Computed values

Calculations on a neutral Mg antisite on the Ni site in GaNi2Mg3 (space group Fd-3m) (24-atom cell) with mTASK yield a mean density of states in a window of roughly ±0.4 eV centred on EF of 0.390 states/eV per atom.

Calculations on a Ti-on-Ta substitution in FeTa3 (space group Pm-3n) (1 in 24) with r2SCAN+SOC yield a mean density of states in a window of roughly ±0.4 eV centred on EF of 0.734 states/eV per atom.

With r²SCAN, we obtain for the (10-10) surface of Hf2Zr7 (space group P-62m) (14.9 Å film) a workfunction of 4.21 eV.

With r²SCAN, we obtain for Pt4B (space group R-3m) an average volume per atom of 14.1 A^3/atom.

With HSE, we obtain for a Mn-on-Mo substitution in Mo3Te4 (space group R-3) (1 in 12) a calculated max. energy gap near EF of 0.832 eV and a calculated E_LUMO − E_HOMO of 0.000 eV. Measurements on undoped Mo3Te4 (hR15, R-3) find a band gap of 0 eV (a metal, no gap).

With HSE, we obtain for InZrTe (space group I4/mmm) (remark: doubtful: it includes the strain energy of another functional's geometry) an enthalpy of formation of -0.68 eV/atom.

With sX-LDA, we obtain for an ordered Mg0.5Hg0.5S(010) slab (space group Cm) (10.3 Å film) an E_vac − E_CBM of 4.38 eV.

With GGA-PBEsol, we obtain for Ru5Pt4 (space group I4/mmm) a second-order elastic constant C33 of 512.2 GPa, a second-order elastic constant C44 of 211.8 GPa, a Hill-averaged Poisson ratio of 0.261, a polycrystalline longitudinal elastic wave velocity vl of 5.742 km/s, an isotropic aggregate VS of 3.264 km/s and a θD from elastic constants of 447.8 K.